HfZrSe3Te [P-3m1]; r²SCAN+D3(BJ); density of states within about 0.4 eV of the Fermi level: 0.186 states/eV per atom
ScZr3Rh12 [P4/mmm], Ti at the Zr position (Ti_Zr) (site 2 of 2), 1-in-6 replacement; r2SCAN; density of states within about 0.4 eV of the Fermi level: 0.847 states/eV per atom
Cu3Zn [P63/mmc], Ni substituting for Zn, 1 in 6; r2SCAN (remark: doubtful); density of states within about 0.4 eV of the Fermi level: 0.308 states/eV per atom
CaZnSi [P6_3/mmc], Sn at the Si position (Sn_Si), Sn doping level: 25%; HSE06; density of states within about 0.4 eV of the Fermi level: 0.187 states/eV per atom
CaIrO4 [P2_1/c], Pt at the Ir position (Pt_Ir), 1-in-4 replacement; BEEF-vdW; density of states within about 0.4 eV of the Fermi level: 0.646 states/eV per atom; spin polarisation near the Fermi level: 14.19 %; net spin moment of the cell: 3.498 μB; largest spin moment on one atom: 0.901 μB
NaAlSi [P4/nmm], Ge substituting for Si, 1 in 8; r2SCAN; density of states within about 0.4 eV of the Fermi level: 0.111 states/eV per atom
InSn3Se4 [P4/mmm]; optPBE-vdW; density of states within about 0.4 eV of the Fermi level: 0.223 states/eV per atom
MgVGaO4 [Imma], neutral O self-interstitial (O_i), supercell of 28 atoms; v2-sregTM; density of states within about 0.4 eV of the Fermi level: 0.140 states/eV per atom; spin polarisation near the Fermi level: 93.85 %; net spin moment of the cell: 5.999 μB; largest spin moment on one atom: 1.790 μB